Computed values

Formula  Symmetry  Case  Functional  Remark  Result
gaseous MnCp(CO)(NH3)  -  name: ammine(carbonyl)(cyclopentadienyl)manganese  ωB97M-V//ωB97X-D3(BJ)  a ground state's spin is unsure  proportion of Mn 3d character in the vertically ionised molecular orbital 68 %; proportion of C 2p character in the vertically ionised molecular orbital 19 %; proportion of O 2p character in the vertically ionised molecular orbital 12 %; rms radius of the hole orbital for vertical ionization 1.4 Å
hexagonal 2H-MoTe2 (P63/mmc) with Mo sites 4.17% occupied by Sn (5.4×10²⁰ dopants/cm³)  -  layered bulk crystal, periodic neutral dopants, pristine r2SCAN+rVV10 cell, no SOC  TASK on r2SCAN+rVV10 geometries  not checked against measurements; the valence band edge is ill-defined  theoretical mean energy of the minority-spin in-gap impurity band above the valence band maximum 0.43 eV; theoretical E_min − EV for the minority-spin impurity band in the band gap -0.08 eV; theoretical energy above Ev of the top of the minority-spin impurity band in the band gap 0.57 eV; minority-spin in-gap impurity band filling 33 %; in-gap IB weight on Sn (minority spin, ↓) 2 %; contribution of the atoms neighboring Sn to the minority-spin in-gap impurity band 5 %
process H2O + Hf(OH)3(OHfF2(OH)) → HfF2(OH)2 + Hf(OH)4 in the aqueous phase  -  non-ionized species at 1 mol·L⁻¹ in pure water, solvent not modeled explicitly  ωB97M-V/SMD//B3LYP-D4  checked against only a few measurements  ΔrG(25 °C) 4.8 kJ mol⁻¹; ΔE_rxn (electronic) 40.9 kJ mol⁻¹
third intermediate in the aqueous cleavage of the Ga-O bond of Ga(OH)2(H2O)-OSi(OH)3 (a cluster model of a silicate of Ga) by H3PO4  -  3 further explicit waters, etchant at 1 mol/L, a path on which the metal first binds the new group; at this point: with the bond whole and a new group other than water on the metal  ωB97M-V/SMD//B3LYP-D4  -  Ga–O(leaving group) Wiberg bond index 0.34; IAO atomic charge at the Ga centre 1.30 e; partial charge on the leaving oxygen from intrinsic atomic orbital analysis -0.86 e
corundum (alumina)  -  Ge_Al defect, μ_tot(q = +1) = 0 μB, μ_tot(q = 0) = 1 μB  HSE06  one charge is never the lowest (negative U); such values missed their lab check  spectral width of the emission at T = 0 K (h⁺ capture, initial q = 0) 0.86 eV
monoclinic ZrO2  P21/c  Al on Zr's site next to N on O's site, charge +1, spin 1/2, on the O site with 3 Zr at a mean 2.09 Å, about C1 symmetry, nucleus: O with 1 N at 1.39 Å and 3 Zr at 2.16 to 2.37 Å, 1.39 Å from the atom with the most spin  HSE06  this charge is never the stable one  ¹⁷O isotropic hyperfine coupling constant -13.3 MHz; axial component of the ¹⁷O hyperfine tensor, (A∥ − A_iso)/2 -24.8 MHz; ¹⁷O NQCC -10.7 MHz; η 0.42; ∫(ρ↑ − ρ↓) dV over the atom's Voronoi cell 0.132 electrons; s contribution to the site's PAW-sphere spin magnetisation 0.002 electrons
tetragonal Ru2Al3  I4/mmm  diffusion of interstitial Br, 2D migration within the (001) plane, highest saddle point, Br with 5 Al + 1 Ru neighbours, host Ru relaxed off-site  r2SCAN  -  lower vibrational energy ħω of Br perpendicular to the migration path (host atoms fixed) 27 meV; ħω of Br (stiffer of two modes perpendicular to the path, fixed host) 41 meV
gaseous Nb(SiH3)Cl4  -  name: tetrachloro(silyl)niobium  CCSD(T)//ωB97X-D3(BJ)  not checked against measurements  ionization energy without geometry relaxation 9.46 eV; adiabatic ionization potential with rearrangement of the cation 7.57 eV; vertical electron affinity EA_v 2.33 eV; electron affinity E(optimized neutral) − E(optimized anion) 2.82 eV; anion VDE 3.20 eV